Task: estimate the LDA result for BaBiY(100) surface in I4/mmm, No. 139 (film 4.9 angstroms in thickness).
Answer: mean density of states in a window of roughly ±0.2 eV centred on E$_{F}$ 1.956 states/eV per atom

Q: What does HSE give for the (10-10) surface of MgScNi in P-62m (12.1 Å film)?
A: The mean density of states in a window of roughly ±0.2 eV centred on E$_{F}$ is 0.623 states/eV per atom.

Task: estimate the r2SCAN+rVV10 result for CoRh$_{5}$(10-10) surface in P-3m1, No. 164 (film 6.9 angstroms in thickness) (remark: doubtful).
Answer: mean density of states in a window of roughly ±0.2 eV centred on E$_{F}$ 1.349 states/eV per atom, spin polarization P close to the Fermi level -8.42 % and maximum site-projected spin moment 2.201 μ_B

Q: What does r2SCAN+D3(BJ) give for a sheet of Ta2S in P4/nmm (1 layer)?
A: The mean density of states in a window of roughly ±0.2 eV centred on E$_{F}$ is 0.667 states/eV per atom.

Task: estimate the rMS-RPBEl result for a slab cut parallel to the (0001) plane of IrO$_{6}$Ru$_{2}$ (slab thickness ca. 8 Å, Miller indices {111} in the underlying cubic lattice, Se substitution at the outermost O positions).
Answer: mean density of states in a window of roughly ±0.2 eV centred on E$_{F}$ 0.403 states/eV per atom, spin polarization P close to the Fermi level -97.90 % and maximum site-projected spin moment 1.203 μ_B

Q: What does r2SCAN+SOC give for the (110) surface of Ti4Nb4Ir in I4/mmm (13.6 Å film)?
A: The mean density of states in a window of roughly ±0.2 eV centred on E$_{F}$ is 1.270 states/eV per atom.

Q: What does GGA-PBEsol give for AsGaIn$_{2}$P$_{2}$ in P-3m1, No. 164?
A: The mean density of states in a window of roughly ±0.2 eV centred on E$_{F}$ is 0.468 states/eV per atom, the Voigt–Reuss–Hill shear modulus is 32.69 GPa, the Young's modulus (Voigt–Reuss–Hill average) is 86.72 GPa, the elastic stiffness coefficient c$_{11}$ is 122.1 GPa, the elastic stiffness coefficient c$_{12}$ is 62.80 GPa and the elastic stiffness coefficient c$_{13}$ is 65.42 GPa.

Task: estimate the HSE result for LaMg$_{2}$Zn$_{4}$(100) surface in I4/mmm, No. 139 (film 10.4 angstroms in thickness) (remark: doubtful).
Answer: mean density of states in a window of roughly ±0.2 eV centred on E$_{F}$ 0.377 states/eV per atom

Task: estimate the MS0 result for the (100) surface of Zr4N5 in I4/m (7.2 Å film).
Answer: mean density of states in a window of roughly ±0.2 eV centred on E$_{F}$ 0.171 states/eV per atom

Q: What does r2SCAN+D3(BJ) give for a sheet of TaSe2 in P-6m2 (3 layers)?
A: The mean density of states in a window of roughly ±0.2 eV centred on E$_{F}$ is 0.771 states/eV per atom.

Task: estimate the GGA-PBEsol result for SiTaZr(100) surface in P4/nmm, No. 129 (film 9.5 angstroms in thickness).
Answer: mean density of states in a window of roughly ±0.2 eV centred on E$_{F}$ 0.847 states/eV per atom

Q: What does PBEsol+SOC give for CoCu$_{2}$Pt in I4/mmm, No. 139?
A: The mean density of states in a window of roughly ±0.2 eV centred on E$_{F}$ is 1.423 states/eV per atom, the maximum site-projected spin moment is 1.727 μ_B and the magnitude of the largest atomic orbital magnetic moment is 0.079 μ_B.